Formula	Space group	Theory	Remark	E$_f$ [eV atom⁻¹]
V$_2$MnCo$_9$	P4/mmm	DFT (LDA)	doubtful: it includes the strain energy of another functional's geometry	-0.14
CsCuBr$_3$	I4/mmm	DFT-PBEsol	-	-1.08